{"formula": "amorphous Al2O3 with 7.2 OH per nm²", "case": "reaction CHO2* + H* → HCOOH at a full inhibitor layer of HCOOH (bound by HCOOH + OH* → CHO2* + H2O; 4.5 per nm²), 1.11 nm² cell", "xc": "transition-state theory on rev-vdW-DF2//r²SCAN+rVV10", "remark": "r2SCAN+rVV10 missed its lab check on layers' densities and losses; one patch of a glass that a learned potential made; other bonds change too; the loss may only thin the layer; the slab has a lower form", "log10 of the net rate per site in s⁻¹, ignoring competing reactions (150 °C)": 1.9, "log10 of the net rate per site in s⁻¹, ignoring competing reactions (250 °C)": 4.2, "log10 of the net rate per site in s⁻¹, ignoring competing reactions (350 °C)": 5.7, "log10 of the net rate per site in s⁻¹, ignoring competing reactions (450 °C)": 6.7}
{"formula": "amorphous InGaZnO4 film surface with an areal OH density of 6.9/nm²", "case": "reaction Ru(tmm)(CO)3 → Ru(tmm)(CO)2* + CO (Ru(tmm)(CO)3 = tricarbonyl(trimethylenemethane)ruthenium) at a full inhibitor layer of (dimethylamino)trimethylsilane (bound by SiMe3(NMe2) + H* → SiC3H9* + C2H7N; 3.4 per nm²), less one molecule per cell,, 1.16 nm² periodic slab, gas held at 10 Pa", "xc": "transition-state theory on r²SCAN+rVV10", "remark": "not checked against measurements; from a constrained structure, not a true saddle; one patch of a glass that a learned potential made; the slab has a lower form; with estimated vibrations", "log10 of the net rate per site in s⁻¹, ignoring competing reactions (150 °C)": -22.9, "log10 of the net rate per site in s⁻¹, ignoring competing reactions (250 °C)": -18.7, "log10 of the net rate per site in s⁻¹, ignoring competing reactions (350 °C)": -15.7}
{"formula": "amorphous SiO2 film surface with an areal OH density of 4.1/nm²", "case": "reaction [C4H12NSi]* + Ru(PhEt)(Et-chd) → [C4H12NSi]Ru(PhEt)* + Et-chd (Ru(PhEt)(Et-chd) = (1-ethyl-1,4-cyclohexadiene)(ethylbenzene)ruthenium) at a full inhibitor layer of bis(dimethylamino)dimethylsilane (bound by SiMe2(NMe2)2 + H* → SiC4H12N* + C2H7N; 2.1 per nm²), less one molecule per cell,, 1.45 nm² periodic slab, gas held at 10 Pa", "xc": "transition-state theory on r²SCAN+rVV10", "remark": "not checked against measurements; a spectator ligand has slipped on or left its metal; from a constrained structure, not a true saddle; one patch of a glass that a learned potential made; the reference layer relaxed to a lower form; the slab has a lower form; the true top may be higher; with estimated vibrations", "log10 of the net rate per site in s⁻¹, ignoring competing reactions (150 °C)": -34.6, "log10 of the net rate per site in s⁻¹, ignoring competing reactions (250 °C)": -28.4, "log10 of the net rate per site in s⁻¹, ignoring competing reactions (350 °C)": -24.2}
{"formula": "bare W(110)", "case": "reaction [C6H5N]H* + HfCp2Me2 → [C6H5N]Hf(C5H5)2Me* + CH4 (HfCp2Me2 = bis(cyclopentadienyl)dimethylhafnium) at a full inhibitor layer of aniline (bound by aniline → C6H6N* + ½ H2; 2.0 per nm²), 1.48 nm² cell, gas at 10 Pa", "xc": "transition-state theory on optB88-vdW//r²SCAN+rVV10", "remark": "not checked against measurements; with estimated vibrations", "log10 of the net rate per site in s⁻¹, ignoring competing reactions (150 °C)": -0.4, "log10 of the net rate per site in s⁻¹, ignoring competing reactions (250 °C)": -1.1, "log10 of the net rate per site in s⁻¹, ignoring competing reactions (350 °C)": -1.5}
{"formula": "a-Si2N2O surface with 1.7 NH2 nm⁻², 3.4 OH nm⁻² and 3.4 NH nm⁻²", "case": "reaction O-H* + MoCl5 → O-MoCl4* + HCl at a full inhibitor layer of (dimethylamino)trimethylsilane (bound by SiMe3(NMe2) + H* → SiC3H9* + C2H7N; 2.5 per nm²), 1.18 nm² periodic slab, gas held at 10 Pa", "xc": "transition-state theory on HSE06-D3(BJ)//r²SCAN+rVV10", "remark": "not checked against measurements; its edge-sharing tetrahedra may be unusually reactive; its electronic state is in doubt; one patch of a glass that a learned potential made; the slab has a lower form; with estimated vibrations", "log10 of the net rate per site in s⁻¹, ignoring competing reactions (250 °C)": -18.0, "log10 of the net rate per site in s⁻¹, ignoring competing reactions (400 °C)": -14.1, "log10 of the net rate per site in s⁻¹, ignoring competing reactions (550 °C)": -11.6}
{"formula": "bare C54-TiSi2(001)", "case": "reaction RuO4 → Ru* + O* + O* + O* + O* (in which further bonds part too), 1.57 nm² cell, gas at 10 Pa", "xc": "transition-state theory on r²SCAN+rVV10", "remark": "this method missed its lab check on sticking probabilities; a higher saddle may lie on the way; a lower path may exist; includes a rearrangement of the surface; other bonds change too; the adsorbed molecule has a nearly broken bond; the slab has a lower form", "log10 of the net rate per site in s⁻¹, ignoring competing reactions (150 °C)": 4.3, "log10 of the net rate per site in s⁻¹, ignoring competing reactions (250 °C)": 4.3, "log10 of the net rate per site in s⁻¹, ignoring competing reactions (350 °C)": 4.2, "log10 of the net rate per site in s⁻¹, ignoring competing reactions (450 °C)": 4.2}
{"formula": "Si0.5Ge0.5(100)-(2×1), with one H on each dimer atom", "case": "reaction Si-H* + PCl3 → Si-Cl* + PHCl2, 1.22 nm² cell, gas at 10 Pa", "xc": "transition-state theory on optB88-vdW//r²SCAN+rVV10", "remark": "r2SCAN+rVV10 missed its lab check on sticking probabilities; one random arrangement of the alloy; the saddle covers only part of the step; with estimated vibrations", "log10 of the net rate per site in s⁻¹, ignoring competing reactions (150 °C)": -9.4, "log10 of the net rate per site in s⁻¹, ignoring competing reactions (250 °C)": -7.6, "log10 of the net rate per site in s⁻¹, ignoring competing reactions (350 °C)": -6.3, "log10 of the net rate per site in s⁻¹, ignoring competing reactions (450 °C)": -5.4}
{"formula": "amorphous TiO2 film surface with an areal OH density of 4.1/nm²", "case": "reaction O-H* + MoCl5 → O-MoCl4* + HCl at a full inhibitor layer of butylphosphonic acid (bound by BuPO3H2 + OH* → PC4H10O3* + H2O; 3.4 per nm²), less one molecule per cell,, 1.46 nm² periodic slab, gas held at 10 Pa", "xc": "transition-state theory on HSE06-D3(BJ)//r²SCAN+rVV10", "remark": "not checked against measurements; from a constrained structure, not a true saddle; one patch of a glass that a learned potential made; the reference layer relaxed to a lower form; with estimated vibrations", "log10 of the net rate per site in s⁻¹, ignoring competing reactions (250 °C)": -7.1, "log10 of the net rate per site in s⁻¹, ignoring competing reactions (400 °C)": -5.9, "log10 of the net rate per site in s⁻¹, ignoring competing reactions (550 °C)": -5.1}
{"formula": "Si(100)-(2×1):H with one H per dimer atom", "case": "reaction Si-H* + RuCpEt(CO)2 → Si-Ru(C5H5)(CO)2* + C2H6 (RuCpEt(CO)2 = dicarbonyl(cyclopentadienyl)(ethyl)ruthenium), 1.18 nm² periodic slab, gas held at 10 Pa", "xc": "transition-state theory on HSE06-D3(BJ)//r²SCAN+rVV10", "remark": "r2SCAN+rVV10 missed its lab check on sticking probabilities; a lower path may exist; with estimated vibrations", "log10 of the net rate per site in s⁻¹, ignoring competing reactions (150 °C)": -16.9, "log10 of the net rate per site in s⁻¹, ignoring competing reactions (250 °C)": -13.7, "log10 of the net rate per site in s⁻¹, ignoring competing reactions (350 °C)": -11.5, "log10 of the net rate per site in s⁻¹, ignoring competing reactions (450 °C)": -9.9}
{"formula": "clean (100) surface of TiN", "case": "reaction [C6H5N]H* + HfCl4 → [C6H5N]HfCl3* + HCl at a full inhibitor layer of aniline (bound by aniline → C6H6N* + ½ H2; 4.5 per nm²), less one molecule per cell,, 1.78 nm² periodic slab, gas held at 10 Pa", "xc": "transition-state theory on rev-vdW-DF2//r²SCAN+rVV10", "remark": "not checked against measurements; from a constrained structure, not a true saddle; the products lie above the transition state; with estimated vibrations", "log10 of the net rate per site in s⁻¹, ignoring competing reactions (150 °C)": -11.2, "log10 of the net rate per site in s⁻¹, ignoring competing reactions (250 °C)": -8.8, "log10 of the net rate per site in s⁻¹, ignoring competing reactions (350 °C)": -7.2}
{"formula": "amorphous Ta2O5 film surface with an areal OH density of 4.7/nm²", "case": "reaction O-H* + HfCl4 → O-HfCl3* + HCl at a full inhibitor layer of butanethiol (bound by BuSH + OH* → C4H9S* + H2O; 3.1 per nm²), less one molecule per cell,, 1.27 nm² periodic slab, gas held at 10 Pa", "xc": "transition-state theory on rev-vdW-DF2//r²SCAN+rVV10", "remark": "not checked against measurements; an unconfirmed saddle; one patch of a glass that a learned potential made; the separated products may be too high; the slab has a lower form; with estimated vibrations", "log10 of the net rate per site in s⁻¹, ignoring competing reactions (150 °C)": 4.0, "log10 of the net rate per site in s⁻¹, ignoring competing reactions (250 °C)": 4.1, "log10 of the net rate per site in s⁻¹, ignoring competing reactions (350 °C)": 4.1}
{"formula": "amorphous Si3N4 with 4.3 NH2 and 4.3 NH per nm²", "case": "reaction N-H* + SiMe3(OMe) → N-SiMe3* + MeOH (SiMe3(OMe) = methoxytrimethylsilane), 1.16 nm² cell, gas at 10 Pa", "xc": "transition-state theory on HSE06-D3(BJ)//r²SCAN+rVV10", "remark": "r2SCAN+rVV10 missed its lab check on sticking probabilities; a higher saddle may lie on the way; its edge-sharing tetrahedra may be unusually reactive; one patch of a glass that a learned potential made; the slab has a lower form", "log10 of the net rate per site in s⁻¹, ignoring competing reactions (150 °C)": -10.0, "log10 of the net rate per site in s⁻¹, ignoring competing reactions (250 °C)": -8.7, "log10 of the net rate per site in s⁻¹, ignoring competing reactions (350 °C)": -7.7, "log10 of the net rate per site in s⁻¹, ignoring competing reactions (450 °C)": -7.0}
{"formula": "amorphous HfO2 with 6.7 OH per nm²", "case": "reaction O-H* + Hf(MeCp)2Me(OMe) → O-Hf(MeCp)2(OMe)* + CH4 (Hf(MeCp)2Me(OMe) = methoxo(methyl)bis(methylcyclopentadienyl)hafnium) at a full inhibitor layer of (dimethylamino)trimethylsilane (bound by SiMe3(NMe2) + H* → SiC3H9* + C2H7N; 2.5 per nm²), less one molecule per cell,, 1.19 nm² cell, gas at 10 Pa", "xc": "transition-state theory on r²SCAN+rVV10", "remark": "not checked against measurements; a spectator ligand has slipped on or left its metal; an unconfirmed saddle; one patch of a glass that a learned potential made; the separated products may be too high; with estimated vibrations", "log10 of the net rate per site in s⁻¹, ignoring competing reactions (150 °C)": -9.0, "log10 of the net rate per site in s⁻¹, ignoring competing reactions (250 °C)": -8.1, "log10 of the net rate per site in s⁻¹, ignoring competing reactions (350 °C)": -7.5}
{"formula": "OH-covered wurtzite CoO(0001) (5.7 bridging OH/nm²) as a model for the native oxide on Co", "case": "reaction [C2H3O2]* + Hf(NMe2)4 → NMe2* + [C2H3O2]Hf(NMe2)3* (Hf(NMe2)4 = tetrakis(dimethylamido)hafnium) at a full inhibitor layer of acetic acid (bound by AcOH + OH* → C2H3O2* + H2O; 5.7 per nm²), 1.40 nm² periodic slab, gas held at 10 Pa", "xc": "transition-state theory on optB88-vdW//r²SCAN+rVV10", "remark": "not checked against measurements; an unconfirmed saddle; the product can fall back, so it assumes a further step that takes 1 s; this method nearly closes the oxide's gap; with estimated vibrations", "log10 of the net rate per site in s⁻¹, ignoring competing reactions (150 °C)": -17.8, "log10 of the net rate per site in s⁻¹, ignoring competing reactions (250 °C)": -17.9, "log10 of the net rate per site in s⁻¹, ignoring competing reactions (350 °C)": -18.0}
{"formula": "hydroxylated m-ZrO2(-111), bridging OH coverage 4.5 nm⁻²", "case": "reaction O-H* + Ru(tmm)(CO)3 → O-Ru(CO)3(tmm·H)* (Ru(tmm)(CO)3 = tricarbonyl(trimethylenemethane)ruthenium) at a full inhibitor layer of butanethiol (bound by BuSH + OH* → C4H9S* + H2O; 3.0 per nm²), less one molecule per cell,, 1.33 nm² periodic slab, gas held at 10 Pa", "xc": "transition-state theory on rev-vdW-DF2//r²SCAN+rVV10", "remark": "not checked against measurements; an unconfirmed saddle; other bonds change too; the product can fall back, so it assumes a further step that takes 1 s; with estimated vibrations", "log10 of the net rate per site in s⁻¹, ignoring competing reactions (150 °C)": -13.0, "log10 of the net rate per site in s⁻¹, ignoring competing reactions (250 °C)": -13.1, "log10 of the net rate per site in s⁻¹, ignoring competing reactions (350 °C)": -13.2}
{"formula": "bare Ru(0001)", "case": "reaction HfCp2Me2 → C12H15Hf* + H* (by C-H scission; HfCp2Me2 = bis(cyclopentadienyl)dimethylhafnium), 1.01 nm² cell, gas at 10 Pa", "xc": "transition-state theory on r²SCAN+rVV10", "remark": "this method missed its lab check on sticking probabilities; a lower path may exist; assumes that the H is carried off; with estimated vibrations", "log10 of the net rate per site in s⁻¹, ignoring competing reactions (150 °C)": 4.1, "log10 of the net rate per site in s⁻¹, ignoring competing reactions (250 °C)": 4.1, "log10 of the net rate per site in s⁻¹, ignoring competing reactions (350 °C)": 4.1, "log10 of the net rate per site in s⁻¹, ignoring competing reactions (450 °C)": 4.0}
{"formula": "amorphous WO3 with 4.1 OH per nm² (a model of tungsten's native oxide)", "case": "reaction C3H9OSi* + H* → C3H10OSi at a full inhibitor layer of (dimethylamino)trimethylsilane (bound by SiMe3(NMe2) + H* → SiC3H9* + C2H7N; 2.7 per nm²), 1.46 nm² cell", "xc": "transition-state theory on r²SCAN+rVV10", "remark": "this method missed its lab check on layers' densities and losses; no saddle was found; one patch of a glass that a learned potential made; the loss may only thin the layer", "log10 of the net rate per site in s⁻¹, ignoring competing reactions (150 °C)": -13.0, "log10 of the net rate per site in s⁻¹, ignoring competing reactions (250 °C)": -6.8, "log10 of the net rate per site in s⁻¹, ignoring competing reactions (350 °C)": -2.6, "log10 of the net rate per site in s⁻¹, ignoring competing reactions (450 °C)": 0.4}